Formula  Case  Method  Remark  Result
SiBr$_2$N(CH$_3$)$_2$(ads) → SiBrN(CH$_3$)$_2$(ads) + Br(ads) on Si-terminated Mo$_5$Si$_3$(110)  -  optB88-vdW//rev-vdW-DF2  not checked against measurements  ΔE$_r$ (each adsorbed species calculated separately) -0.69 eV
the reaction MoO2I2* + Al* → MoO2I* + AlI* on Mo(111)  -  r²SCAN+rVV10//rev-vdW-DF2  this method puts whole depositions too far uphill; a bond is so stretched that an adsorbate may be little more than its pieces; a pose with a barely broken bond is lower  ΔE$_r$ (each adsorbed species calculated separately) 0.63 eV
splitting of surface-bound WCl$_6$ into adsorbed WCl$_5$ and one chlorine adatom on the silicon-terminated (112) face of tetragonal WSi$_2$ precovered with 18.5 tungsten atoms per square nanometer  in-plane cell area 1.24 nm²  r²SCAN+rVV10//rev-vdW-DF2  this method puts whole depositions too far uphill; an adsorbed state may be short-lived; it may split as it lands; the layer is metastable  ΔE$_r$ (each adsorbed species calculated separately) -4.95 eV
the reaction CHC(O)CHCO* → CC(O)CHCO* + H* on Rh(100)  -  RPBE//rev-vdW-DF2  not checked against measurements  ΔE$_r$ (each adsorbed species calculated separately) -0.12 eV
GeO$_2$ in the amorphous state  reaction Ge-O + CH3OH → Ge-OCH3 + H-O of one molecule with one Ge-O bond, one scissile bond of 1.77 Å selected for a low-lying transition state, with 4 O around the target Ge and 2 Ge around the leaving O, whose other bond is at 124° to it  r²SCAN+rVV10  this method missed its lab check on reaction energies; a learned potential made the glass  ΔE$_r$ with respect to the isolated gas molecule and the empty glass host (exothermic if < 0) -0.66 eV
reaction ZrBr* + H* → Zr* + HBr* on Al-terminated D023-ZrAl3(110)  -  rev-vdW-DF2  this method puts whole depositions too far uphill  ΔE$_r$ (each adsorbed species calculated separately) 2.63 eV
2×1-reconstructed Si(001) with rebonded SB steps, otherwise H-terminated  reaction SiH2CH3* + H* → SiH2* + CH4(g) (elimination from an adsorbed fragment; the group's CH3 leaves with the other site's H) at two neighbouring rebonded atoms at a step's foot (Si-SiH2CH3 and Si-H), A = 4.73 nm² per surface cell  RPBE//r²SCAN+rVV10  not checked against measurements  energy of reaction to the separated products, best of the sites examined 0.63 eV
otherwise clean GaP(110)  reaction C2H5* + H* → C2H6(g) (recombinative desorption) at two bonded surface atoms (Ga-C2H5 and P-H), 1.25 nm² cell  r²SCAN+rVV10  not checked against measurements  ΔE$_{rxn}$ (to separated products) 0.19 eV; reaction energy with the products still adsorbed -0.11 eV; gaseous product desorption energy 0.30 eV
the reaction Ti(CH3)2Cp2* + H* → Ti(CH3)2(Cp)* + CpH* on Si/Ti-terminated C54-TiSi2(131) (axes a < b < c)  -  rev-vdW-DF2  this method puts whole depositions too far uphill  ΔE$_r$ (each adsorbed species calculated separately) -1.42 eV
Pt(CH$_3$)(ads) → Pt(ads) + CH$_3$(ads) on Pt(111)  -  optB88-vdW//rev-vdW-DF2  this method puts whole depositions too far uphill  ΔE$_r$ (each adsorbed species calculated separately) 0.18 eV
otherwise clean Ge(001)-2×1  reaction SiH2Cl* → SiHCl* + H* (decomposition of an adsorbed fragment; the group's H moves to a surface Ge atom that is bonded to its site, and its Si atom bonds to a surface Ge atom that is bonded to its site) at neighbouring atoms of two dimers in one row (Ge-SiH2Cl and Ge-Cl), 2.56 nm² cell  HSE06-D3(BJ)//r²SCAN+rVV10  not checked against measurements; a state with two lone dangling bonds may have a lower, spin-polarized form; the reference surface relaxed to a lower form  reaction energy 0.27 eV
surface-fluorinated β-Ga$_2$O$_3$(010), 11.6 F nm⁻²  ligand transfer F* + SiCl2(CH3)2 → Cl* + SiFCl(CH3)2, which hands Cl to a top Ga atom (originally bonded to 3 F and 2 O), surface area of 1.37 nm² per cell  HSE06-D3(BJ)//r²SCAN+rVV10  not checked against measurements; the ligand ends on another atom; the surface is metastable, as it has a lower form  ΔE from the most strongly bound state found to the isolated products 1.01 eV
dissociation of adsorbed Al(CH$_3$CH(CH$_2$)CH$_3$)2I into adsorbed Al(CH$_3$CH(CH$_2$)CH$_3$)2 and adsorbed I on Al/Cu-terminated η2-CuAl(001), indexed with b < c < a  -  RPBE//rev-vdW-DF2  this method puts whole depositions too far uphill  ΔE$_r$ (each adsorbed species calculated separately) 0.00 eV
splitting of RuH$_2$(PF$_3$)$_4$* into RuH$_2$(PF$_3$)$_3$* + PF$_3$* on the mixed aluminum/ruthenium-terminated RuAl(110) surface  -  RPBE//rev-vdW-DF2  this method puts whole depositions too far uphill; a pose with a barely broken bond is lower  ΔE$_r$ (each adsorbed species calculated separately) -2.50 eV
hfac ligand loss from Ir(hfac)(CO)$_2$* to give Ir(CO)$_2$* and hfac* on Ir(100)  hfac: hexafluoroacetylacetonate  optB88-vdW//rev-vdW-DF2  this method puts whole depositions too far uphill  ΔE$_r$ (each adsorbed species calculated separately) -0.66 eV
elementary step SiH$_4$* → SiH$_3$* + H* on NiSi(111) (Ni/Si termination, CH$_2$CHCH$_2$ precoverage 1.7 nm⁻²)  in-plane cell area 1.16 nm²  r²SCAN+rVV10//rev-vdW-DF2  not checked against measurements; it may split as it lands  ΔE$_r$ (each adsorbed species calculated separately) -1.26 eV
clean AlN(0001)-2×2 with Al adatoms  reaction PH3(g) → PH2* + H* (dissociative adsorption; PH2 goes to the Al rest atom and H to the Al adatom) at an adatom and the nearest rest atom (bare Al and bare Al), 1.00 nm² cell  RPBE//r²SCAN+rVV10  not checked against measurements; one fragment hasn't reached its own site; other bonds change too  reaction energy ΔE (separated reactants → product) -1.41 eV
reaction SiCH3* → CH3* + Si* on Si-terminated IrSi(011) (axes b < a < c) precovered with 12.7 Si per nm²  in-plane cell area 1.57 nm²  r²SCAN+rVV10//rev-vdW-DF2  not checked against measurements; the surface itself rearranges  ΔE$_r$ (each adsorbed species calculated separately) -0.21 eV
β-Si3N4(10-10) with 4.5 NH2 and 4.5 NH per nm²  etch step (*N)2SiF2 + HF(g) + H2O(g) → (*N)SiF3 + *NH + H2O(g) (HF breaking the Si-N back bond, with H2O as the proton's relay; once the site has reacted with 1 HF), 1.32 nm² cell  r²SCAN+rVV10  not checked against measurements; other bonds change too  E(separated products) − E(separated reactants) at the best site found -1.26 eV
I elimination from adsorbed SiH$_2$I$_2$ to adsorbed SiH$_2$I on Si-terminated TaSi$_2$(10$\bar{1}$2) already carrying 6.5 I/nm²  in-plane cell area 1.53 nm²  r²SCAN+rVV10//rev-vdW-DF2  not checked against measurements; the surface itself rearranges; an adsorbed state may be short-lived; it may split as it lands; the layer rearranges into a higher form than its reference, and a lower one may exist; the search may have missed a lower arrangement of the layer  ΔE$_r$ (each adsorbed species calculated separately) 1.55 eV
surface reaction Ta(NH$_2$)I$_3$(ads) + H(ads) → Ta(NH$_2$)I$_2$(ads) + HI(ads) on N-terminated ε-TaN(10$\bar{1}$1)  -  optB88-vdW//rev-vdW-DF2  this method puts whole depositions too far uphill  ΔE$_r$ (each adsorbed species calculated separately) 2.00 eV
reaction Zr(CH3O)(MeCp)(CH3)* → Zr(CH3O)(CH3)* + (MeCp)* on Si-terminated ZrSi2(021) (axes c < a < b)  -  optB88-vdW//rev-vdW-DF2  this method puts whole depositions too far uphill  ΔE$_r$ (each adsorbed species calculated separately) 0.87 eV
AlClI$_3$(ads) → AlClI$_2$(ads) + I(ads) on Al-terminated NiAl(100)  -  RPBE//rev-vdW-DF2  this method puts whole depositions too far uphill; an adsorbate has partly split  ΔE$_r$ (each adsorbed species calculated separately) -0.47 eV
amorphous As2Se3  reaction As-Se + NH3 → As-NH2 + H-Se of one molecule with one As-Se bond, at one 2.41 Å bond picked as typical, with the attacked As bonded to 3 Se, and the leaving Se to 2 As at an angle of 94° to the bond  r²SCAN on r²SCAN+rVV10 geometries  the same calculation in r2SCAN+rVV10 missed its lab check on reaction energies; a learned potential made the glass  ΔE$_r$ with respect to the isolated gas molecule and the empty glass host (exothermic if < 0) 1.47 eV
the reaction cyclo[CH(SiH3)CHCHCHCH]* → (Cp)* + SiH3* on Mo/Si-terminated tetragonal MoSi2(110)  -  r²SCAN+rVV10//rev-vdW-DF2  not checked against measurements  ΔE$_r$ (each adsorbed species calculated separately) 0.35 eV
surface reaction CH$_3$CH$_2$C(a) → CH$_3$CHC(a) + H(a) on the Si termination of HfSi(210) (unit cell axes b < c < a)  -  optB88-vdW//rev-vdW-DF2  not checked against measurements  ΔE$_r$ (each adsorbed species calculated separately) 0.14 eV
amorphous SiO2 with 4.1 OH per nm²  reaction O-H* + O-Al(NMe2)2* → (O)2Al(NMe2)* + HNMe2 (later ligand exchange; following O-H* + Al(NMe2)3 → O-Al(NMe2)2* + HNMe2; the grafted Al is bonded to one O and one OH of the surface), 1.45 nm² cell  rev-vdW-DF2//r²SCAN+rVV10  not checked against measurements; may be largely strain; one patch of a glass that a learned potential made  ΔE$_{rxn}$ (to separated products) 1.20 eV; reaction energy with the products still adsorbed -0.49 eV; gaseous product desorption energy 1.69 eV
InN (10$\bar{1}$0) surface, otherwise clean  reaction SiH3* → SiH2* + H* (decomposition of an adsorbed fragment; the group's H moves to a surface N atom that is two bonds from its site, and its Si atom bonds to a surface In atom that is three or more bonds from its site) at two bonded surface atoms (In-H and N-SiH3), A = 1.61 nm² per surface cell  HSE06-D3(BJ)//r²SCAN+rVV10  not checked against measurements; other bonds change too; the product isn't quite the equation's  reaction energy 0.25 eV
elementary step SiH$_2$Cl$_2$* → SiH$_2$Cl* + Cl* on CoSi(100) (Co/Si termination, CO precoverage 3.4 nm⁻²)  in-plane cell area 1.17 nm²  rev-vdW-DF2  not checked against measurements  ΔE$_r$ (each adsorbed species calculated separately) -0.24 eV
hydrogenated amorphous silicon (a-Si:H) containing 10% hydrogen (H$_{12}$Si$_{108}$ supercell)  reaction Si-H + HBr → Si-Br + H2 of one molecule with one Si-H bond, single Si–H bond (1.49 Å) chosen for a low TS energy, attacked Si with neighbours H at 1.49, Si at 2.32, Si at 2.32, Si at 2.35 Å, leaving H with 1 Si neighbours  rev-vdW-DF2 on r²SCAN+rVV10 geometries  the same calculation in r2SCAN+rVV10 missed its lab check on reaction energies; a learned potential made the glass; some cells of the glass have a lower form  reaction energy ΔE (from the isolated molecule and bare glass, byproduct released as gas, negative if favorable) -0.54 eV
reaction Ni(CH$_2$CHCH$_2$)$_2$* + H* → Ni(CH$_2$CHCH$_2$)* + CH$_3$CHCH$_2$* on Al-terminated Ni$_2$Al$_3$(10$\bar{1}$1)  -  optB88-vdW//rev-vdW-DF2  this method puts whole depositions too far uphill  ΔE$_r$ (each adsorbed species calculated separately) -0.74 eV
reaction Sc(CH3C(O)CHC(CH2)O)(acac)* → Sc(acac)* + CH3C(O)CHC(CH2)O* on Sc/Si-terminated ScSi(010) (axes c < a < b)  acac: acetylacetonate  r²SCAN+rVV10//rev-vdW-DF2  this method puts whole depositions too far uphill  ΔE$_r$ (each adsorbed species calculated separately) 1.78 eV